r2SCAN+rVV10 predicts that PtSeO4 [Cmcm] has an electron effective mass of 0.50 electron masses. optPBE-vdW predicts that AsO2 [C2/m] has an electron effective mass of 0.85 electron masses. TASK gives NaAs3O4I2 [Amm2] (under an applied pressure of 2 GPa) an electron effective mass of 0.36 electron masses. DFT (r2SCAN) predicts that Ba3V2O8 [R-3m] (biaxial ε_∥ = -2%, (0001) plane) has an electron effective mass of 2.19 electron masses. hybrid DFT (HSE06) gives BaSrW2O8 [I-4] an electron effective mass of 1.82 electron masses. vdW-DF-cx predicts that NaLuTe2 [R-3m] has an electron effective mass of 0.43 electron masses. hybrid DFT (HSE06) gives B6As5Sb [Pm] (-1% biaxial strain in the (100) plane) an electron effective mass of 0.28 electron masses. hybrid DFT (HSE06) predicts that Ba2H3Br [P-3m1] has an electron effective mass of 0.52 electron masses.